Calculated properties

| Formula | Symmetry | Case | Method | Remark | Result |
|---|---|---|---|---|---|
| Zr₂V₂C₃ | C2/m, monoclinic | Heᵢ center | r²SCAN | - | single-atom helium binding energy in the host -2.42 eV; excess volume of the cell with one added He atom over the pristine cell 4.3 Å³; He-induced change in net cell magnetic moment (one atom added) 0.00 Bohr magnetons |
| Hf2CN | R-3m | interstitial He | r²SCAN | - | single-atom helium binding energy in the host -4.20 eV; excess volume of the cell with one added He atom over the pristine cell 5.4 Å³; He-induced change in net cell magnetic moment (one atom added) 0.00 Bohr magnetons |
| Ni₅Si₃ | P6₃/mcm, hexagonal | Heᵢ center | r²SCAN | - | single-atom helium binding energy in the host -2.70 eV; excess volume of the cell with one added He atom over the pristine cell 9.2 Å³; He-induced change in net cell magnetic moment (one atom added) 0.00 Bohr magnetons |
| MnFe₆Co₅ | Cmmm, orthorhombic | Heᵢ center | r²SCAN | - | single-atom helium binding energy in the host -4.63 eV; excess volume of the cell with one added He atom over the pristine cell 7.0 Å³; He-induced change in net cell magnetic moment (one atom added) 0.11 Bohr magnetons |
| Th₂Ru₁₂P₇ | P6̄, hexagonal | Heᵢ center | r²SCAN | in a cell of 42 atoms | single-atom helium binding energy in the host -3.23 eV; excess volume of the cell with one added He atom over the pristine cell 5.3 Å³ |
| YB₄ | P4/mbm, tetragonal | Heᵢ center | r²SCAN | - | single-atom helium binding energy in the host -2.43 eV; excess volume of the cell with one added He atom over the pristine cell 3.6 Å³; He-induced change in net cell magnetic moment (one atom added) 0.00 Bohr magnetons |
| Pt₃Sn₂Sb₄ | Pm, monoclinic | Heᵢ center | r²SCAN | - | single-atom helium binding energy in the host -1.46 eV; excess volume of the cell with one added He atom over the pristine cell 5.7 Å³; He-induced change in net cell magnetic moment (one atom added) 0.00 Bohr magnetons |
| CuGe₁₂Si₁₆P₃ | P1, triclinic | Heᵢ center | r²SCAN | - | single-atom helium binding energy in the host -1.02 eV; excess volume of the cell with one added He atom over the pristine cell 4.5 Å³; He-induced change in net cell magnetic moment (one atom added) 0.00 Bohr magnetons |
| ScHf2N3 | P-3m1 | interstitial He | r²SCAN | - | single-atom helium binding energy in the host -3.61 eV; excess volume of the cell with one added He atom over the pristine cell 5.2 Å³; He-induced change in net cell magnetic moment (one atom added) 0.00 Bohr magnetons |
| Fe₃Al₂Si₃ | P1̄, triclinic | Heᵢ center | r²SCAN | - | single-atom helium binding energy in the host -3.26 eV; excess volume of the cell with one added He atom over the pristine cell 6.3 Å³; He-induced change in net cell magnetic moment (one atom added) 0.00 Bohr magnetons |
| AuTaS₂ | P6̄m2, hexagonal | Heᵢ center | r²SCAN | - | single-atom helium binding energy in the host -1.13 eV; excess volume of the cell with one added He atom over the pristine cell 5.5 Å³; He-induced change in net cell magnetic moment (one atom added) 0.00 Bohr magnetons |
| MgAl₆O₁₀ | Cm, monoclinic | Heᵢ center | r²SCAN | - | single-atom helium binding energy in the host -1.24 eV; excess volume of the cell with one added He atom over the pristine cell 3.7 Å³; He-induced change in net cell magnetic moment (one atom added) 0.00 Bohr magnetons |
| Sc2Mn2C3 | C2/m | interstitial He | r²SCAN | in a cell of 14 atoms | single-atom helium binding energy in the host -2.01 eV; excess volume of the cell with one added He atom over the pristine cell 5.9 Å³ |
| L12 ScGa3 | Pm-3m | interstitial He | r²SCAN | in a cell of 16 atoms, sensitive to the k-mesh | single-atom helium binding energy in the host -2.45 eV |
| spinel CdRh₂O₄ | - | Heᵢ center | PBEsol | - | single-atom helium binding energy in the host -1.06 eV; excess volume of the cell with one added He atom over the pristine cell 2.4 Å³; He-induced change in net cell magnetic moment (one atom added) 0.00 Bohr magnetons |
| SrLaZnRuO₆ | Pc, monoclinic | Heᵢ center | r²SCAN | - | single-atom helium binding energy in the host -1.72 eV; excess volume of the cell with one added He atom over the pristine cell 5.6 Å³; He-induced change in net cell magnetic moment (one atom added) 0.00 Bohr magnetons |
| cubic perovskite SrTaO₃ | Pm3̄m, cubic | Heᵢ center | r²SCAN | - | single-atom helium binding energy in the host -1.53 eV; excess volume of the cell with one added He atom over the pristine cell 3.4 Å³; He-induced change in net cell magnetic moment (one atom added) 0.00 Bohr magnetons |
| Pd₆SnSb | P4/mmm, tetragonal | Heᵢ center | r²SCAN | - | single-atom helium binding energy in the host -3.53 eV; excess volume of the cell with one added He atom over the pristine cell 17.1 Å³; He-induced change in net cell magnetic moment (one atom added) 0.00 Bohr magnetons |
| BaNb₇O₉ | P4/mmm, tetragonal | Heᵢ center | r²SCAN | - | single-atom helium binding energy in the host -1.15 eV; excess volume of the cell with one added He atom over the pristine cell 1.9 Å³; He-induced change in net cell magnetic moment (one atom added) 0.00 Bohr magnetons |
| NaGdPd₆O₈ | Pm3̄, cubic | Heᵢ center | r²SCAN | in a cell of 16 atoms | single-atom helium binding energy in the host -1.64 eV; excess volume of the cell with one added He atom over the pristine cell 4.8 Å³ |
| W5Si3-type V₅Si₃ | - | Heᵢ center | r²SCAN | in a cell of 16 atoms | single-atom helium binding energy in the host -3.86 eV; excess volume of the cell with one added He atom over the pristine cell 5.8 Å³ |
| Hf₅Si₄ | P4₁2₁2, tetragonal | Heᵢ center | r²SCAN | - | single-atom helium binding energy in the host -2.55 eV; excess volume of the cell with one added He atom over the pristine cell 5.4 Å³; He-induced change in net cell magnetic moment (one atom added) 0.00 Bohr magnetons |
| RbPrB₁₂ | Fm3̄m, cubic | Heᵢ center | r²SCAN | 4f moments left out | single-atom helium binding energy in the host -1.65 eV; excess volume of the cell with one added He atom over the pristine cell 4.0 Å³; He-induced change in net cell magnetic moment (one atom added) 0.00 Bohr magnetons |
| HfTiPd6 | P63/mmc | interstitial He | r²SCAN | - | single-atom helium binding energy in the host -3.29 eV; excess volume of the cell with one added He atom over the pristine cell 9.6 Å³; He-induced change in net cell magnetic moment (one atom added) 0.00 Bohr magnetons |